Calculated properties

Task: estimate the DFT (r2SCAN) result for orthorhombic CoGe2 (Cmce) (+0.75% (001) biaxial strain).
Answer: lattice constant a 10.87 Å, lattice constant b 5.645 Å, lattice constant c 5.578 Å, density 7.924 g/cm³, mean distance to the nearest neighbour 2.453 Å and shortest distance from Ge to its first shell of neighbours 2.450 Å
When unstrained CoGe2 (face-centered orthorhombic) is measured, the density is 7.5 g/cm³.

Task: estimate the DFT-PBEsol result for tetragonal Ni2In2SnSb (P-4m2).
Answer: lowest optical phonon at the zone centre (negative if imaginary) 72.22 cm⁻¹, resistivity from phonons at 300 K (in the basal plane) 12.78 μΩ cm, resistivity from phonons at 300 K (along c) 19.08 μΩ cm, electron-phonon coupling constant λ 0.301 and electrons' mean free path at 300 K 11.27 nm

Task: estimate the DFT-PBEsol result for rhombohedral ordered Sc0.5In0.5N (R-3m) (external pressure of 2 GPa).
Answer: computed band gap 1.84 eV

Q: What does SevenNet-0 (machine-learned potential) give for tetragonal RuPt (P4/mmm) (remark: without LO-TO splitting)?
A: The highest zone-center phonon frequency is 61 cm⁻¹.

Task: estimate the AM05 result for A15 Nb3Ir (+1% biaxial (001) strain at constant perpendicular cell length).
Answer: density of states within about 0.2 eV of the Fermi level 0.669 states/eV per atom, energy relative to the unstrained cell 5.878 meV/atom and mean in-plane stress, positive in tension 5.679 GPa

Task: estimate the MN15-L result for Sb3AlN3P (P3m1) (on the lattice of In3AlN3P).
Answer: density of states within about 0.2 eV of the Fermi level 0.343 states/eV per atom

Task: estimate the WC result for cubic LiScPtSi (F-43m) (-2% (001) biaxial strain).
Answer: energy relative to the unstrained cell 6.458 meV/atom and mean in-plane stress, positive in tension -3.497 GPa

Q: What does DFT (r2SCAN) give for ZnO2 (Pa-3) (-4.5% biaxial strain in the (001) plane, other dimensions held)?
A: The static dielectric constant is 8.6.

Q: What does DFT-PBEsol give for orthorhombic In2GaAlAs4 (Pmm2)?
A: The volume is 25.4 Å³ per atom.

Task: estimate the vdW-DF3-opt2 result for trigonal RbTlHfF6 (P312).
Answer: elastic constant C13 12.55 GPa, elastic constant C33 15.28 GPa, elastic constant C44 8.44 GPa, Poisson's ratio (Hill average) 0.340, longitudinal speed of sound in a polycrystal 2.386 km/s and transverse speed of sound in a polycrystal 1.175 km/s

Task: estimate the SCAN result for InGaAlSb3 (Cm) (remark: doubtful: it includes the strain energy of another functional's geometry).
Answer: formation energy -0.19 eV per atom

Task: estimate the evGW0@r²SCAN result for monoclinic KAgZn3S3O (Cm).
Answer: computed band gap 1.80 eV

Q: What does PET-OMat-S (machine-learned potential) give for trigonal CaScLi2Ga2 (P-3m1) (+4.5% biaxial (0001) strain at constant perpendicular cell length)?
A: The energy relative to the unstrained cell is 26.66 meV/atom and the mean in-plane stress, positive in tension is 4.106 GPa.

Task: estimate the AM05 result for hexagonal TiZrWN3 (P-6).
Answer: density of states within about 0.2 eV of the Fermi level 0.530 states/eV per atom

Task: estimate the SOGGA result for C40 VSi2 (P6222) (+1.5% shear strain between [11-20] and [1-100]).
Answer: density of states within about 0.2 eV of the Fermi level 0.588 states/eV per atom, energy relative to the unstrained cell 1.535 meV/atom and shear stress 2.635 GPa

Task: estimate the hybrid DFT (HSE06) result for orthorhombic Zr2NiSb (Amm2).
Answer: density of states within about 0.2 eV of the Fermi level 0.594 states/eV per atom, mean Fermi velocity 3.465 10⁵ m/s, shear modulus (Hill average) 63.53 GPa, Young's modulus (Hill average) 164.7 GPa, Poisson's ratio (Hill average) 0.296 and longitudinal speed of sound in a polycrystal 5.336 km/s